First-principles data

CaZr2Pt2 (I4/mmm) | DFT-r2SCAN | resistivity from phonons at 300 K (in the basal plane): 24.26 μΩ cm | resistivity from phonons at 300 K (along c): 14.86 μΩ cm | electron-phonon coupling constant λ: 0.206 | electrons' mean free path at 300 K: 12.53 nm
cubic CMn3Zn (Pm-3m, No. 221), -2.4% biaxial strain in the (110) plane | DFT-r2SCAN | density of states within about 0.2 eV of the Fermi level: 0.387 states/eV per atom | spin polarisation near the Fermi level: -13.64 % | largest spin moment on one atom: 3.159 μB | energy relative to the unstrained cell: 13.50 meV/atom | mean in-plane stress, positive in tension: -7.494 GPa [experiment: unstrained CMn3Zn (cubic, Pm-3m): ordered moment 1.6 μB (for Mn, ferromagnetic cubic phase, between 233 K and 380 K)]
tetragonal BaCuSn3 (I4mm, No. 107), -1% biaxial strain in the (100) plane | MACE-MPA-0 (machine-learned potential) (remark: without LO-TO splitting) | top optical phonon: 170 cm⁻¹
cubic AsLuO6Sr2 (Fm-3m, No. 225) | AM05 | energy of formation: -2.64 eV per atom
tetragonal AuNiTaTi (P4mm, No. 99) | DFT-PBEsol | bulk modulus: 194 GPa
tetragonal Ba3O6Tl2 (I4/mmm, No. 139) | MS1 | volume: 18.7 Å³ per atom
Li2Ga2SeTe3 (C2) | SevenNet-l3i5 (machine-learned potential) (remark: without LO-TO splitting) | top optical phonon: 313 cm⁻¹
tetragonal Ga2N4SnZn (I-42m, No. 121) | DFT-r2SCAN | energy of formation: -0.35 eV per atom
BaRuCuGe2 (I-4m2) | DFT (LDA) | volume: 20.0 Å³ per atom
NaGeP (P63mc) | WC | volume: 21.8 Å³ per atom
orthorhombic B4Cr (Pnnm, No. 58) | PET-OMat-S (machine-learned potential) | energy of formation: -0.29 eV per atom
orthorhombic C3MoSi2 (Imm2, No. 44) | DFT-PBEsol (remark: without LO-TO splitting) | top optical phonon: 771 cm⁻¹
monoclinic Br2Cl2HgK2 (C2/m, No. 12) | DFT-r2SCAN (remark: doubtful: the cell and its end members may not have kept one structure) | energy of mixing from K2HgCl4 and K2HgBr4 in the C2/m structure: 2.747 meV/atom
trigonal Ir2Sn2Zn (P-3m1, No. 164) | DFT-HSE06 | calculated band gap: 0.00 eV
trigonal BeMgTe3Zn (P3m1, No. 156) | DFT-HSE06 | calculated smallest direct gap: 2.805 eV | hole mass (harmonic mean over directions): 0.311 m_e
Ge9C (R3m) | DFT-r2SCAN | volume: 20.7 Å³ per atom
rhombohedral Pb3Te4Zn (R3m, No. 160) | DFT (LDA) (remark: doubtful: it includes the strain energy of another functional's geometry) | energy of formation: -0.13 eV per atom
LaPd2Ga (R-3m) | DFT-HSE06 | lowest optical phonon at the zone centre (negative if imaginary): 85.05 cm⁻¹
tetragonal CrNW (P4/nmm, No. 129) | RPA@r²SCAN | energy of formation: -0.17 eV per atom
Ag2CdGeS4 (I-42m), -2% uniaxial strain along [100] | DFT-r2SCAN | energy relative to the unstrained cell: 0.795 meV/atom | uniaxial stress, positive in tension: -0.539 GPa
rhombohedral Mo4O16Pb3Sn (R3, No. 146) | DFT-PBEsol | hole mass (harmonic mean over directions): 4.315 m_e | shear modulus (Hill average): 15.59 GPa | Young's modulus (Hill average): 38.49 GPa | highest zone-centre vibration of the computed cell: 915.7 cm⁻¹ | energy of mixing from MoSnO4 and MoPbO4 in the P213 structure: -1.877 meV/atom | Poisson's ratio (Hill average): 0.234
hexagonal BiInPd (P6_3mc, No. 186) | DFT-PBEsol | volume: 23.8 Å³ per atom
trigonal Ca2MgS3 (P-3m1, No. 164) | SevenNet-0 (machine-learned potential) | elastic constant C44: 29.97 GPa | Poisson's ratio (Hill average): 0.313 | longitudinal speed of sound in a polycrystal: 6.229 km/s | transverse speed of sound in a polycrystal: 3.251 km/s | elastic Debye temperature: 389.8 K
cubic Cu4NiTa (F-43m, No. 216) | DFT-HSE06 | volume: 12.5 Å³ per atom